We ran HSE06-D3(BJ)//r2SCAN+rVV10 with a ωB97M-V cluster correction on the etch step (*O)3Si(OSi(CH3)3) + HF(g) + H2O(g) → (*O)2SiF(OSi(CH3)3) + *OH + H2O(g) (HF breaking the Si-O back bond, with H2O as the proton's relay) on amorphous SiO2 with 2.1 OSiMe3 and 2.1 OH per nm² (at the Si that starts bonded to O at 1.59, O at 1.61, O at 1.65 and O at 1.65 Å, whose 1.61 Å bond breaks, 1.45 nm² cell) (remark: r2SCAN+rVV10 missed its lab check on barriers; a better way to the gas may need less; one patch of a glass that a learned potential made; one site of one small amorphous model; the saddle covers only part of the step) and found that its overall barrier (largest rise from any state to a later one, desorption included) is 1.07 eV. When an O atom (neighbours Ga at 1.85 Å (which has 4 O), Ga at 1.89 Å (4 O), Ga at 1.98 Å (3 O); 3.07 Å from the defect) at an O vacancy (charge 0; the missing O was bonded to 1 Ga and 3 Zn; nearest metals Zn at 1.6 Å, Ga at 1.6 Å, Zn at 1.8 Å, Ga at 3.0 Å and Zn at 3.0 Å) in amorphous oxide of Ga and Zn in the atomic ratio 1:1 is calculated with LAK on r2SCAN geometries (remark: such values missed their lab check; a learned potential made the glass), the quadrupole coupling C_Q of ¹⁷O is 5.18 MHz and the field-gradient asymmetry η is 0.46. We ran r2SCAN + T-matrix on a C interstitial defect (C(i)) in c-In2O3 (charge +4) (remark: not checked against measurements; the defect's scattering is probably a little low; a charged defect's resonance can depend on the cell's size) and found that its lowest resonant phonon-scattering frequency (sharp or broad, from the scattering phase shifts) is 2.1 THz. We ran r2SCAN meta-GGA on the Cu-Ga pair (CuGa–GaAs) in zinc-blende GaAs (space group F-43m) (charge -2, atom: As with 1 Cu at 2.33 Å and 3 Ga at 2.43 to 2.45 Å, 2.3 Å from the defect) and found that its Bader charge of As (ground state) is -0.61 e and its change in the Bader charge of As (from the perfect crystal) is 0.06 e. When a Pd interstitial defect (Pd(i)) in tetragonal WSi2 (space group I4/mmm) is calculated with r2SCAN meta-GGA (remark: not checked against measurements; may not be converged with the cell's size), the solution energy (against bulk Pd) is 4.45 eV. When a single zinc adatom at the B-type step edge, with its triangular microfacet, on iridium (111) is calculated with transition-state theory on RPBE with r2SCAN+rVV10's prefactor (remark: the same calculation in r2SCAN+rVV10 missed its lab check on barriers; only a scale, as the barrier is under 3 kT), the rate per path of hopping on the terrace (250 °C) is 1.5e+11 s⁻¹ and the rate per path of hopping on the terrace (400 °C) is 2.8e+11 s⁻¹. We ran PBEsol on HSE06 geometries on the F-Y pair (FO–YZr) in monoclinic ZrO2 (space group P21/c) (charge -1, spin 1/2, on the O site with 3 Zr at a mean 2.09 Å, about C1 symmetry, nucleus: Zr with 7 O at 2.05 to 2.30 Å, 3.31 Å from the atom with the most spin) (remark: not checked against measurements) and found that its quadrupole coupling eQVzz/h of ⁹¹Zr is -20.5 MHz. When an O atom (bonded to 2 In and 2 Zn; to 2 In and 1 Zn without the defect; 2.70 Å from the defect) at an O vacancy with one H 2.2 Å away (charge -1; as H on metal; the missing O was bonded to 2 In and 1 Zn; the metals nearest to the vacant site are Zn at 1.7 Å, In at 1.7 Å, In at 1.9 Å, Zn at 3.1 Å and Zn at 3.5 Å) in amorphous In-Zn oxide (In:Zn = 1:1) is calculated with r2SCAN meta-GGA (remark: such values missed their lab check; a learned potential made the glass; it may ionize in a larger cell; metals trap two of the electrons, and in HSE06 such forms are almost never as stable as charge +1), the quadrupole coupling C_Q of ¹⁷O is -3.04 MHz and the field-gradient asymmetry η is 0.79. We ran r2SCAN meta-GGA on an In atom (bonded to 4 O; to 5 O without the defect; 2.37 Å from the defect) at an O vacancy (charge +2; the missing O was bonded to 1 In and 2 Ga; nearest metals Ga at 2.0 Å, In at 2.4 Å, Ga at 3.0 Å, Ga at 3.1 Å and Ga at 3.2 Å) in a-InGaZnO (In:Ga:Zn = 1:2:1) (remark: such values missed their lab check, which had only other elements; a learned potential made the glass) and found that its quadrupole coupling C_Q of ¹¹⁵In is 296 MHz and its field-gradient asymmetry η is 0.11. When Tc incorporated on the Ti sublattice (TcTi) in antiferrodistortive SrTiO3 (charge -1, spin 1, about C2h symmetry, nucleus: O with 1 Ti at 1.87 Å, 1 Tc at 2.01 Å and 2 Sr at 2.70 to 2.71 Å, 2.01 Å from the atom with the most spin, mean of 2 alike) is calculated with r2SCAN on HSE06 geometries (remark: some of the distortion may be the host's own), the quadrupole coupling eQVzz/h of ¹⁷O is -2.05 MHz and the net spin on the atom (in its Voronoi cell) is 0.060 electrons. When a Ga atom (bonded to 4 O; 2.53 Å from the defect) at interstitial H (charge -1; as H on metal; nearest metals Ga at 1.7 Å, Zn at 1.9 Å, Ga at 2.5 Å, Ga at 2.6 Å and Ga at 3.2 Å) in amorphous In-Ga-Zn oxide (In:Ga:Zn = 1:4:1) is calculated with r2SCAN meta-GGA (remark: not checked against measurements; a learned potential made the glass; usually not the lowest form at this charge; without the cell's charged background, about 0.2 eV higher per unit of positive charge; with the core hole its sign may differ), the initial-state Ga 1s binding-energy shift (relative to its element's mean in the defect-free film) is 0.47 eV and the initial-state Ga 1s binding-energy shift (relative to the same atom without the defect) is 0.02 eV. We ran r2SCAN meta-GGA on one impact of a neutral 25 eV Ar atom on reconstructed β-Si3N4(0001) surface, free of adsorbates (incident along the normal, aimed at a point 0.1 Å from the highest atom, which is N, on a line that passes 0.10 Å from N at the top and 1.47 Å from Si 0.6 Å below the top, slab at 0 K, at the moment of the greatest force on the projectile) (remark: not checked against measurements; one trajectory, not a mean) and found that its potential energy (relative to the slab at rest and the projectile far away) is 9.89 eV. We ran DD-RSH-CAM on I incorporated on the Te sublattice (ITe) in rhombohedral Bi3SbTe6 (space group R-3m) (an ordered alloy, on the 3a site with 6 Bi neighbours at a mean 3.26 Å) (remark: a further charge may be stable; this method missed its lab check) and found that its highest stable charge is 1 e and its lowest stable charge is 0.00 e. We ran ωB97M-V/SMD//B3LYP-D4 with no outer waters on [Ru(C2H3N3)2(H2O)4]2+ (solvent: water) (octahedral, singlet, ligand bound by 2 ring N, protonated at ring N ×2; ligand, in any protonation state: 1,2,4-triazole) and found that its lowest Wiberg bond order from Ru to the ligand's ring N is 0.45, its highest Wiberg bond order from Ru to the ligand's ring N is 0.47, its lowest Wiberg bond order from Ru to water is 0.24 and its highest Wiberg bond order from Ru to water is 0.30. When diffusion of Mg along the (10-12)[1-210] symmetric tilt GB in hcp Ru is calculated with r2SCAN meta-GGA (remark: this method missed its lab check), the migration barrier of the pair of substitutional Mg and a vacancy on Ru sites (along [1-210]) is 2.57 eV, the migration barrier of the pair of substitutional Mg and a vacancy on Ru sites (along [10-1-1]) is 3.03 eV and the migration barrier of the Mg interstitial or interstitialcy (along [1-210]) is 1.22 eV. When gaseous CoCp(C4H6) (name: (butadiene)(cyclopentadienyl)cobalt) is calculated with G0W0@ωB97X-D3(BJ)//ωB97X-D3(BJ) (remark: not checked against measurements), the binding energy of occupied level 19 (counted from the highest, with levels of like energy grouped) is 18.0 eV, the binding energy of occupied level 20 (counted from the highest, with levels of like energy grouped) is 20.3 eV, the binding energy of occupied level 21 (counted from the highest, with levels of like energy grouped) is 22.5 eV, the binding energy of occupied level 22 (counted from the highest, with levels of like energy grouped) is 25.5 eV and the binding energy of occupied level 23 (counted from the highest, with levels of like energy grouped) is 27.1 eV. We ran r2SCAN+rVV10 on Ga-doped antipolar orthorhombic Pbca Hf0.75Zr0.25O2 with 12.5% Ga on the cation sites and 3.12% charge-compensating O vacancies on the O sites (stress-free, one quasi-random Hf21Zr7Ga4O62 cell) (remark: not checked against measurements) and found that its shortest edge of the pseudocubic cell is 4.987 Å, its middle edge of the pseudocubic cell is 5.040 Å and its longest edge of the pseudocubic cell is 5.186 Å. When the gas-phase ligand exchange MoO2(acac)2 + SiH2Cl2 → MoO2(acac)Cl + SiH2ClOC(CH3)(CHC(CH3)(O)) (acac: acetylacetonate) is calculated with r2SCAN-D4//ωB97X-D3(BJ) (remark: not checked against measurements; part of the path wasn't followed, so the barrier may be higher), the activation enthalpy at 298 K (from separated reactants, singlet path) is 81.0 kJ/mol. We ran TASK on r2SCAN geometries on AlAs (F-43m) at 6.25% Cd occupancy of the Al site (1.4×10²¹ Cd atoms per cm³) (periodic array of neutral dopants, at the undoped r2SCAN lattice, no spin-orbit coupling) (remark: the same calculation in HSE06 missed its lab check) and found that its calculated change in the band gap on doping (between the host-like band edges) is -0.110 eV. When the Ag-Sn pair (AgZn–SnZn) in zincite (ZnO) (in its lowest form at each charge) is calculated with DD-r2SCAN (remark: not checked against measurements), the relaxation volume (charge +2, Fermi level at the valence band top) is 19.1 Å³, the relaxation volume (charge +2, Fermi level at the conduction band bottom) is 24.0 Å³, the slope of the formation energy with tensile biaxial strain in the (001) plane (charge +2, Fermi level at the valence band top) is -265 meV/%, the slope of the formation energy with tensile strain under uniaxial stress along [100] (charge +2, Fermi level at the valence band top, minimum over orientations) is -110 meV/% and the slope of the formation energy with tensile strain under uniaxial stress along [100] (charge +2, Fermi level at the valence band top, maximum over orientations) is -50 meV/%. We ran r2SCAN meta-GGA on an Al interstitial (Al(i)) in corundum (Al2O3) (net spin 0 μB at charge -1 and 1 μB at charge -2, in a metastable form at charge -1) and found that its mass-weighted displacement ΔQ between the charge states (-1/-2) is 2.87 amu^½ Å and its largest displacement of an atom between the charge states (-1/-2) is 0.25 Å. We ran r2SCAN meta-GGA on B diffusion along the coincidence interface of W(001) with TiN(001) (matched at 8:9 surface cells, rotated by 45°, TiN strained by -0.2% and -0.2%) (remark: this method missed its lab check; an idealized interface) and found that its energy of the substitutional B above the most stable state of B there is 0.95 eV and its energy of the interstitial B above the most stable state of B there is 0.00 eV. When the Si-vacancy pair (SiAl–VAl) in w-AlN (charge -1, spin 1/2, about C1 symmetry, nucleus: Al with 4 N at 1.89 to 1.90 Å, 4.62 Å from the atom with the most spin) is calculated with DD-PBE0 on HSE06 geometries, the quadrupole coupling eQVzz/h of ²⁷Al is 1.70 MHz and the net spin on the atom (in its Voronoi cell) is 0.004 electrons. When the band of the umbrella of CH3 bonded to Si (3 modes per cell) at the reacting site after the step O-H* + SiMe3(NMe2) → O-SiMe3* + HNMe2 on a-InGaZnO4 (6.9 OH/nm²) (1.2 nm² cell) is calculated with GGA-PBEsol (remark: such values missed their lab check in r2SCAN+rVV10; one small patch, and a learned potential made the glass; the product may have lower forms), the harmonic wavenumber (intensity-weighted mean) is 1199 cm-1. We ran RPBE//rev-vdW-DF2 on the reaction H2* → 2 H* on Ni/Si-terminated NiSi(010) (axes b < a < c) (remark: not checked against measurements) and found that its reaction energy (each species adsorbed separately) is -0.77 eV. We ran B3LYP-D4/C-PCM on the first intermediate in the aqueous cleavage of the Si-Si bond of Si(OH)F-Si on an edge of a ten-atom cage cut from silicon and capped with H, as on a (100) face (a cluster model of silicon) by water (helped by H3PO4) (3 further explicit waters, etchant at 1 mol/L, associative path; at this point: adduct) and found that its Si-Si distance (bond to the leaving group) is 2.362 Å. We ran rev-vdW-DF2 on r2SCAN+rVV10 geometries on one NH3 molecule in amorphous SiOₓ with x = 1.5 (modelled as Si44O66) (at one cell's lowest site, centred 2.2 Å from the nearest atom of the undisturbed glass, closest contact N to Si 1.96 Å) (remark: not checked against measurements; the glass is a bond-switching model) and found that its solution energy (from the free gas, negative if bound) is -0.71 eV. We ran r2SCAN meta-GGA on an O atom (bonded to 2 In and 1 Ga at 1.87 to 2.15 Å) in amorphous oxide of In and Ga in the atomic ratio 2:1 (defect-free, quenched sample 3) (remark: such values missed their lab check; a learned potential made the glass) and found that its quadrupole coupling C_Q of ¹⁷O is 4.78 MHz and its field-gradient asymmetry η is 0.60. When the reaction Cu(P(CH3)3)(acac)* → Cu(P(CH3)3)* + acac* on Al-terminated θ-CuAl2(001) precovered with 15.9 Al per nm² (1.83 nm² cell, acac: acetylacetonate) is calculated with rev-vdW-DF2 (remark: this method missed its lab check on clean surfaces' barriers; the saddle has no imaginary mode on a rigid slab), the energy of the transition state relative to the gas-phase reactant is -2.77 eV. We ran r2SCAN meta-GGA on a Zn atom (bonded to 4 O; 2.90 Å from the defect) at interstitial H (charge -1; as a hydroxyl; nearest metals Zn at 2.2 Å, In at 2.5 Å, Zn at 2.5 Å, Zn at 2.6 Å and Zn at 2.7 Å) in amorphous In-Zn oxide (In:Zn = 1:2) (remark: such values missed their lab check; a learned potential made the glass; it may ionize in a larger cell; metals trap two of the electrons, and in HSE06 such forms are almost never as stable as charge +1; includes a lasting rearrangement of the glass) and found that its quadrupole coupling C_Q of ⁶⁷Zn is -13.5 MHz and its field-gradient asymmetry η is 0.70. When Ta incorporated on the Ti sublattice (TaTi) in rutile TiO2 (space group P42/mnm) (charge 0, spin 1/2, about C2v symmetry, nucleus: Ti with 6 O at 1.92 to 2.00 Å, 3.56 Å from the atom with the most spin, mean of 2 alike) is calculated with PBEsol on HSE06 geometries (remark: hardly checked against measurements for such a metal; the defect's images may have set the spin's place; much of the isotropic part may be the PAW potential's error; the orbital term is left out, and may be large), the isotropic ⁴⁷Ti hyperfine coupling a is -0.89 MHz. When a Zn atom (bonded to 4 O; 2.45 Å from the defect) at interstitial H (charge -1; as a hydroxyl; nearest metals Ga at 2.4 Å, Zn at 2.4 Å, Zn at 2.8 Å, Zn at 3.0 Å and Zn at 3.1 Å) in amorphous oxide of Ga and Zn in the atomic ratio 1:5 is calculated with HSE06 on r2SCAN geometries (remark: such values missed their lab check; a learned potential made the glass; metals trap two of the electrons, and in HSE06 such forms are almost never as stable as charge +1; includes a lasting rearrangement of the glass), the quadrupole coupling C_Q of ⁶⁷Zn is 19.2 MHz.